Computed values

formula	space group	system	functional	remark	result	experiment
cubic V2WMo	Fm-3m	in the unit cell of Ta2WMo	HSE	-	lowest q = 0 optical phonon frequency ν_opt (minus sign if imaginary) 135.6 cm^-1	-
cubic Zr3Ge	Pm-3m	-	mBEEF	-	average volume per atom 19.9 Å^3/atom	-
K2H2S	I4/mmm	-	LDA	-	average volume per atom 18.4 Å^3/atom	-
BaSrPdZn	R3m	-	r²SCAN	-	formation energy from the elements -0.47 eV per atom	-
hexagonal TiSi2C3	P6_3mc	uniaxial strain ∥ [0001]: +3%, transverse dimensions constant	r²SCAN	-	elastic strain energy 13.15 meV per atom; longitudinal stress in uniaxial tension (+) or compression (−) 12.34 GPa	-
tetragonal CoAl2	P4/mmm	-	HSE	-	v_t (polycrystal) 4.159 km s⁻¹; θ_D from the mean sound velocity 566.0 K	-
rhombohedral FrLuSe2	R-3m	under biaxial strain of +1.6% in the (10-10) plane, other dimensions fixed	GGA-PBEsol	-	elastic strain energy 4.785 meV per atom; avg. in-plane stress (+ = tension) 1.494 GPa	-
orthorhombic tantalum pentoxide	Pmmn	+1.5% uniaxial deformation along [010]	LDA	-	calculated bandgap 2.12 eV	unstrained Ta2O5 (phase not stated): band gap 4.0 eV
BeZnSe2	Pna21	at 1.5 GPa	GGA-PBEsol	-	average volume per atom 19.0 Å^3/atom	-
FeIrSi2	P4/mmm	-	MACE-MPA-0 (machine-learned potential)	doubtful: it relaxed to a cell whose proportions differ from the given one's by over 8%	bulk elastic modulus 300 GPa	-
monoclinic Ag2In2Se3S	Pm	-1% uniaxial deformation along [010]	PET-OMat-S (machine-learned potential)	-	lowest q = 0 optical phonon frequency ν_opt (minus sign if imaginary) 20.50 cm^-1	-
tetragonal Ti2Co	I4/mmm	-	PBEsol+DMFT	-	maximum PM-phase persistent d-shell moment 0.333 μB; largest instantaneous d-shell moment m_inst 1.651 μB; quasiparticle mass enhancement 1.431	-